First-principles data

Calculations on gaseous MoO(Me-amd)2 (name: bis(N,N'-dimethylacetamidinato)oxomolybdenum) with ωB97X-D3(BJ) yield a Hirshfeld charge on the Mo atom of 0.62 e, a Hirshfeld charge on the O atom of -0.39 e and a Hirshfeld charge on each N,N'-dimethylacetamidinato ligand of -0.12 e.
With ωB97X-D3(BJ), we obtain for gaseous MoF5(SMe)⁺ (doublet, cation of: pentafluoro(methanethiolato)molybdenum) a Hirshfeld charge on the Mo atom of 1.17 e, a least positive Hirshfeld charge on one F atom of -0.13 e, a most positive Hirshfeld charge on one F atom of -0.10 e, a Hirshfeld charge on the methanethiolato ligand of 0.45 e, a Hirshfeld spin population on the Mo atom of 0.01 and a lowest Hirshfeld spin population on one F atom of -0.01.
Calculations on gaseous MoO2S⁺ (doublet, cation of: dioxosulfidomolybdenum) with ωB97X-D3(BJ) yield a Hirshfeld charge on the Mo atom of 1.20 e, a Hirshfeld charge on each O atom of -0.19 e, a Hirshfeld charge on the S atom of 0.18 e, a Hirshfeld spin population on the Mo atom of -0.05, a Hirshfeld spin population on each O atom of 0.06 and a Hirshfeld spin population on the S atom of 0.94.
Calculations on gaseous Mo(CO)3(CNMe) (name: tricarbonyl(methyl isocyanide)molybdenum) with ωB97X-D3(BJ) yield a Hirshfeld charge on the Mo atom of 0.35 e, a least positive Hirshfeld charge on one carbonyl ligand of -0.18 e, a most positive Hirshfeld charge on one carbonyl ligand of -0.13 e and a Hirshfeld charge on the methyl isocyanide ligand of 0.14 e.
Calculations on gaseous MoO2EtCl (name: chloro(ethyl)dioxomolybdenum) with ωB97X-D3(BJ) yield a Hirshfeld charge on the Mo atom of 0.89 e, a Hirshfeld charge on each O atom of -0.33 e, a Hirshfeld charge on the ethyl ligand of -0.06 e and a Hirshfeld charge on the Cl atom of -0.18 e.
Calculations on gaseous MoCl4(OMe)⁺ (singlet, cation of: tetrachloro(methoxo)molybdenum) with ωB97X-D3(BJ) yield a Hirshfeld charge on the Mo atom of 0.85 e, a least positive Hirshfeld charge on one Cl atom of -0.02 e, a most positive Hirshfeld charge on one Cl atom of 0.03 e and a Hirshfeld charge on the methoxo ligand of 0.14 e.
With ωB97X-D3(BJ), we obtain for gaseous MoOCl2⁻ (doublet, anion of: dichlorooxomolybdenum) a Hirshfeld charge on the Mo atom of 0.22 e, a Hirshfeld charge on the O atom of -0.42 e, a Hirshfeld charge on each Cl atom of -0.40 e, a Hirshfeld spin population on the Mo atom of 0.92, a Hirshfeld spin population on the O atom of -0.03 and a Hirshfeld spin population on each Cl atom of 0.06.
Calculations on gaseous MoCp2H⁻ (singlet, anion of: bis(cyclopentadienyl)hydridomolybdenum) with ωB97X-D3(BJ) yield a Hirshfeld charge on the Mo atom of 0.26 e, a Hirshfeld charge on each cyclopentadienyl ligand of -0.55 e and a Hirshfeld charge on the lone H on the central Mo of -0.14 e.